When RhPd12Pt3 [P4/mmm] is calculated with r2SCAN meta-GGA, the states at the Fermi level per eV per atom of its element (Rh 4d) is 1.60, the states at the Fermi level per eV per atom of its element (Pd 4d) is 1.27 and the states at the Fermi level per eV per atom of its element (Pt 5d) is 1.47.
When FrK3S2 [Pmc2_1] is calculated with r2SCAN+rVV10, the electrons per atom (filled shells, K 3p) is 6.0, the band centre from the valence band top (filled shells, K 3p) is -13.52 eV, the electrons per atom (filled shells, S 3p) is 5.4 and the band centre from the valence band top (filled shells, S 3p) is -0.49 eV.
We ran r2SCAN meta-GGA on HfZrFe2 [Fm-3m] and found that its permittivity at 633 nm (ε1) is 4.1 and its permittivity at 633 nm (ε2) is 23.
When CsCoCrF6 [C2/m] is calculated with r2SCAN+U, the field gradient Vzz (Cs) is -0.56 ×10²¹ V/m², the field gradient's asymmetry (Cs) is 0.36, the quadrupole coupling size (Cs) is 0.046 MHz, the highest NQR line (Cs) is 0.010 MHz, the field gradient Vzz (Co) is 8.91 ×10²¹ V/m² and the field gradient's asymmetry (Co) is 0.63.
We ran r2SCAN+rVV10 on Sr5OSe4 [I4] and found that its calculated least direct gap is 3.09 eV.
We ran r2SCAN+rVV10 on C6H6Br2Cl2CuN4 [P2_1/c] and found that its mean Bader basin volume (Cu) is 10.6 Å³, its mean Bader basin volume (C) is 10.2 Å³, its mean Bader basin volume (N) is 11.8 Å³, its mean Bader basin volume (H) is 4.6 Å³, its mean Bader basin volume (Br) is 34.3 Å³ and its mean Bader basin volume (Cl) is 29.1 Å³.
We ran r2SCAN meta-GGA on Sc2AgSe [Cmcm] and found that its states at the Fermi level is 0.52 per eV per atom.
We ran r2SCAN meta-GGA on RbGeNbS5 [P-1] and found that its r2SCAN gap without the coupling is 1.11 eV.
We ran r2SCAN meta-GGA on Yb5Co4Si14 [P2_1/c] and found that its mean Bader basin volume (Yb) is 14.5 Å³, its mean Bader basin volume (Co) is 13.4 Å³ and its mean Bader basin volume (Si) is 17.2 Å³.
When NdTiGe [P4/nmm] is calculated with r2SCAN meta-GGA, the unscreened plasma energy of free electrons is 2.89 eV, the least unscreened plasma energy over polarisations is 2.37 eV, the lowest plasmon is 14.82 eV, the sunlight absorbed by an opaque piece is 54 %, the daylight through a 10 nm film is 25 % and the width of hyperbolic range is 0.00 eV.
We ran r2SCAN+rVV10 on TeSeBr [Cmcm] and found that its permittivity at 633 nm (ε1) is 8.9 and its permittivity at 633 nm (ε2) is 3.3.
When Y4Sn3 [I-43d] is calculated with r2SCAN meta-GGA, the mean Bader charge (Y) is 1.57 e and the mean Bader charge (Sn) is -2.09 e.